Computed values

wurtzite GaN, Os_Ga, charge +2, spin 1/2, about Cs symmetry, nucleus: Ga with 4 N at 1.92 to 2.01 Å, 3.19 Å from the atom with the most spin / PBEsol on HSE06 geometries (remark: the isotropic part lacks core polarization) / A_iso(⁶⁹Ga): -8.62 MHz / ⁶⁹Ga anisotropic hyperfine parameter b (A∥ = a + 2b): -0.35 MHz
monoclinic Ga2O3, Au_Ga, charge -1, spin 1/2, on the Ga site with 6 O at a mean 2.00 Å, about C1 symmetry, nucleus: Ga with 6 O at 1.94 to 2.10 Å, 3.16 Å from the atom with the most spin / r2SCAN on HSE06 geometries (remark: the isotropic part lacks core polarization; in a test radical the isotropic part was over 25% off the all-electron value) / A_iso(⁶⁹Ga): -21.9 MHz / ⁶⁹Ga anisotropic hyperfine parameter b (A∥ = a + 2b): -0.28 MHz